Calculated properties

NbCoSe2 in P-4m2, No. 115 by DFT (LDA) => density of states within about 0.2 eV of the Fermi level 0.795 states/eV per atom, mean Fermi velocity 1.602 10⁵ m/s, largest spin moment on one atom 0.000 μB, spin polarisation near the Fermi level -0.86 %
NbRu3O8 in C2/m, No. 12, at p = 20 GPa by SCAN => density of states within about 0.4 eV of the Fermi level 0.583 states/eV per atom
CuGe2P3 in Imm2, No. 44 by DFT (LDA) => density of states within about 0.2 eV of the Fermi level 0.087 states/eV per atom, shear modulus (Hill average) 55.44 GPa, Young's modulus (Hill average) 138.8 GPa, Poisson's ratio (Hill average) 0.252, longitudinal speed of sound in a polycrystal 6.084 km/s, transverse speed of sound in a polycrystal 3.505 km/s
Ti4AuZn3 in P4/mmm, No. 123 by r²SCAN+SOC => volume 15.6 Å³ per atom
Ir5Au in Cmmm, No. 65, +1% equibiaxial strain in (100) by DFT-r2SCAN => lattice constant a 3.851 Å, lattice constant b 11.90 Å, lattice constant c 3.919 Å, density 21.42 g/cm³, mean distance to the nearest neighbour 2.691 Å, shortest distance from Au to its first shell of neighbours 2.747 Å
Li2LaSbTe3S in Pm, No. 6 by DFT-r2SCAN => computed smallest direct gap 1.647 eV
CsRbNaAs in P63mc, No. 186, at p = 1 GPa by TASK => electron effective mass 0.29 electron masses
Ca4SrTe5 in R-3m, No. 166 by PET-MAD-S 1.6 (machine-learned potential) => shear modulus (Hill average) 24.58 GPa, Young's modulus (Hill average) 61.08 GPa, elastic constant C11 70.68 GPa, elastic constant C12 21.23 GPa, elastic constant C13 26.75 GPa, elastic constant C33 64.73 GPa